Calculated properties

We ran PET-OMat-S (machine-learned potential) on Ir2RhAl3 in P4/mmm and found that its shear modulus (VRH average) is 101.7 GPa, its polycrystalline Young's modulus (Hill) is 263.5 GPa, its elastic stiffness c11 is 323.8 GPa, its elastic stiffness c12 is 159.9 GPa, its elastic stiffness c13 is 162.4 GPa and its elastic stiffness c33 is 313.4 GPa.
We ran PET-OMAD-S (machine-learned potential) on AlIn2P2As in I-4m2 and found that its shear modulus (VRH average) is 30.61 GPa, its polycrystalline Young's modulus (Hill) is 79.60 GPa, its elastic stiffness c11 is 115.4 GPa, its elastic stiffness c12 is 31.54 GPa, its elastic stiffness c13 is 52.72 GPa and its elastic stiffness c33 is 92.29 GPa.
When InGa$_{2}$P$_{2}$As in Imm2 is calculated with GGA-PBE, the shear modulus (VRH average) is 39.16 GPa and the polycrystalline Young's modulus (Hill) is 97.77 GPa.
When Al$_{7}$P$_{4}$As$_{3}$ in R3m is calculated with PET-OMat-S (machine-learned potential), the shear modulus (VRH average) is 43.27 GPa, the polycrystalline Young's modulus (Hill) is 108.8 GPa, the elastic stiffness c11 is 140.6 GPa, the elastic stiffness c12 is 46.01 GPa, the elastic stiffness c13 is 37.64 GPa and the elastic stiffness c33 is 150.3 GPa.